Computed values

Crystal  Symmetry  System  Theory  Remark  Result
alpha-AlLiO2  -  (0001) biaxial strain, ε = +2%  rigid-ion Morse (force field)  without LO-TO splitting  maximum zone-center phonon frequency (no LO-TO splitting) 826 cm^-1
Hg3Cd3S5Se  Cm  -  PET-OMat-S (machine-learned potential)  -  atomic volume 27.2 Å3/atom
GeSb2Se2Te2  R3m  -0.8% biaxial strain in the (0001) plane  rev-vdW-DF2  -  cell length a 4.128 Å; unit-cell parameter c 40.25 Å; ρ 6.117 g cm⁻³; mean nearest-neighbour (NN) spacing 2.871 Å; shortest bond length from Te to its first coordination sphere 2.807 Å; longest Te–X distance (X = first-shell neighbor) 3.180 Å
InScN2  P4/mmm  sheared by +1.12% between the [100] and [001] axes  LDA  -  calculated smallest direct gap 0.851 eV